a-In-Ga-O (cation ratio In:Ga = 1:1), O atom (bonded to 3 In and 1 Ga; to 2 In and 1 Ga without the defect; 3.55 Å from the defect) at interstitial H (charge +1; as a hydroxyl; nearest metals In at 2.7 Å, Ga at 2.7 Å, In at 2.7 Å, Ga at 2.8 Å and In at 2.9 Å) | LAK on r2SCAN geometries (remark: such values missed their lab check; a learned potential made the glass; includes a lasting rearrangement of the glass) | quadrupole coupling C_Q of ¹⁷O: -2.16 MHz
aqueous cleavage of the Ga-O bond of [Ga(OH)3-OSi(OH)3]⁻ (a cluster model of a silicate of Ga) by water, extra explicit H2O: 3, medium: pure water, reaction: hydrolysis | ωB97M-V/C-PCM//B3LYP-D4 (remark: this method missed its lab check; the change with temperature is unreliable; the metal has fewer neighbors than in many solids, so may react far more easily than its film; the metal may hold too few waters; ωB97M-V's barriers on metals are below measured ones; forms with a further bridge, which can be much lower, were left out) | log10 of the Eyring rate per bond in s⁻¹ (80 °C, in pure water): 1.2 | log10 of the Eyring rate per bond in s⁻¹ (160 °C, in pure water): 1.5
reaction SBr2(g) → SBr(g) + Br(g) | B2GP-PLYP-D3(BJ)//ωB97X-D3(BJ) (remark: not checked against measurements) | bond dissociation energy at 0 K: 1.99 eV
low-density a-InGaZnO4 (ρ = 5.53 g/cm³), O atom (bonded to 2 Ga and 1 Zn at 1.79 to 2.07 Å), sample 5, generated by quenching, no defect introduced | LAK on r2SCAN geometries (remark: such values missed their lab check; a learned potential made the glass) | quadrupole coupling C_Q of ¹⁷O: 4.91 MHz
rutile titanium(IV) oxide, V_O–Al_Ti, charge 0, spin 1/2, about C1 symmetry, nucleus: Ti with 6 O at 1.86 to 2.04 Å, 2.8 Å from the atom with the most spin | r2SCAN on HSE06 geometries (remark: hardly checked against measurements for such a metal; the orbital term is left out, and may be large; in a test radical the isotropic part was over 25% off the all-electron value) | axial ⁴⁷Ti hyperfine coupling b (A∥ = a + 2b): 3.08 MHz
reaction Al(CH3CH(CH2)CH3)2(EtCp)* → Al(CH3CH(CH2)CH3)(EtCp)* + CH3CH(CH2)CH3* on Al/Ir-terminated IrAl(110) | harmonic transition-state theory on r2SCAN+rVV10//rev-vdW-DF2 (remark: the same calculation in rev-vdW-DF2 missed its lab check on barriers; only an estimate, as no saddle converged) | log10 of the forward rate constant in s⁻¹ (200 °C): 7.5 | log10 of the forward rate constant in s⁻¹ (300 °C): 8.5 | log10 of the forward rate constant in s⁻¹ (400 °C): 9.3 | log10 of the backward rate constant in s⁻¹ (300 °C, per site at unit coverages): 4.3 | log10 of the reaction probability per collision from the gas (300 °C): 0.0
Mo2N (dimolybdenum nitride) (I41/amd, tetragonal), unsupported Ø 0.46 nm nanowire with [100] axial orientation, made, 6 atoms per unit cell, composition Mo4N2 | r2SCAN | share of the bulk's bonds lost in the ideal cut (bonds of up to 2.51 Å): 33 % | share of undercoordinated atoms in the ideal cut: 67 %
β-Si3N4 (P63/m), Re on Si's site, net spin 0 μB at charge -1 and 1 μB at charge -2, in a metastable form at charge -1 | HISS (remark: one charge is never the lowest (negative U); this method missed its lab check) | transition level above valence band (-1/-2): 2.97 eV | transition level below conduction band (-1/-2): 3.66 eV
monoclinic hafnium(IV) oxide (P21/c, monoclinic), N_O–N_O, charge +3, spin 1/2, on the O site with 3 Hf at a mean 2.08 Å and the O site with 3 Hf at a mean 2.08 Å, about C1 symmetry, nucleus: O with 4 Hf at 2.14 to 2.26 Å, 2.98 Å from the atom with the most spin | HSE06 | isotropic ¹⁷O hyperfine coupling a: -2.82 MHz | axial ¹⁷O hyperfine coupling b (A∥ = a + 2b): -2.14 MHz | quadrupole coupling eQVzz/h of ¹⁷O: -0.54 MHz | field-gradient asymmetry η: 0.72 | net spin on the atom (in its Voronoi cell): 0.013 electrons | net p spin on the atom (in its PAW sphere): 0.009 electrons
gaseous S(NH2)2, name: diamidosulfur | binary-encounter-Bethe (BEB) theory on Hartree-Fock orbitals with an ωB97M-V threshold (remark: not checked against measurements) | total electron-impact ionization cross section at 70 eV: 8.61 Å² | total electron-impact ionization cross section at 100 eV: 8.36 Å² | total electron-impact ionization cross section at 200 eV: 6.61 Å² | total electron-impact ionization cross section at 500 eV: 3.87 Å² | total electron-impact ionization cross section at 1000 eV: 2.34 Å²
gas-phase dissociation W(vinyl)F5⁺ (rearranged) → W(vinyl)F4 + F⁺ | ωB97M-V//ωB97X-D3(BJ) (remark: not checked against measurements) | dissociation energy at 0 K: 12.25 eV
gaseous SiH2(SH)⁻, singlet, anion of: dihydrido(sulfanyl)silicon | ωB97X-D3(BJ) | Si-H distance (center to ligand): 1.533 Å | Si-S distance: 2.270 Å | H-Si-H angle: 94 degrees | H-Si-S angle: 96 degrees
GaN (gallium mononitride), V_Ga, charge -2, spin 1/2, about Cs symmetry, nucleus: Ga with 4 N at 1.95 to 1.96 Å, 3.49 Å from the atom with the most spin | r2SCAN on HSE06 geometries | quadrupole coupling eQVzz/h of ⁶⁹Ga: 2.33 MHz | net spin on the atom (in its Voronoi cell): -0.002 electrons
P on Se's site in free-standing monolayer WSSe (Janus 2H) | r2SCAN+rVV10 (remark: such values missed their lab check) | transition level above valence band (0/-1): 0.49 eV | transition level below conduction band (0/-1): 1.36 eV | transition level relative to the vacuum level (0/-1): -5.17 eV
Si(111) with each top-layer Si atom bearing one H, reaction Si-H* + HfCl4 → Si-HfCl3* + HCl (ligand exchange on a hydrogen-ended surface), 1.15 nm² slab cell | transition-state theory on r2SCAN+rVV10 (remark: not checked against measurements) | log10 of the rate of crossing the barrier in s⁻¹ (from the gas at 1 Torr, per free site, 100 °C): -21.9 | log10 of the rate of crossing the barrier in s⁻¹ (from the gas at 1 Torr, per free site, 200 °C): -17.0 | log10 of the rate of crossing the barrier in s⁻¹ (from the gas at 1 Torr, per free site, 300 °C): -13.7 | log10 of the rate of crossing the barrier in s⁻¹ (from the gas at 1 Torr, per free site, 400 °C): -11.4 | log10 of the rate constant of crossing the barrier in s⁻¹ (from the adsorbed state, 100 °C): -14.5 | log10 of the rate constant of crossing the barrier in s⁻¹ (from the adsorbed state, 200 °C): -8.7
BiO4Re (Cmcm, orthorhombic), r2SCAN-optimized geometry with lattice parameters a < c < b | LAK + Boltzmann transport with a constant mean free path (remark: the same calculation in r2SCAN missed its lab check; the mean Hall coefficient's sign depends on the scattering that is assumed; so anisotropic that a polycrystal's value can lie far from the mean; numerically unsure, as it hardly conducts in one direction) | ordinary weak-field Hall coefficient at 295 K (negative if electron-like) (field along a): -0.650 ×10⁻¹⁰ m³/C | ordinary weak-field Hall coefficient at 295 K (negative if electron-like) (field along b): -0.005 ×10⁻¹⁰ m³/C | ordinary weak-field Hall coefficient at 295 K (negative if electron-like) (field along c): -1.02 ×10⁻¹⁰ m³/C | ordinary weak-field Hall coefficient at 295 K (negative if electron-like) (averaged over directions): -0.559 ×10⁻¹⁰ m³/C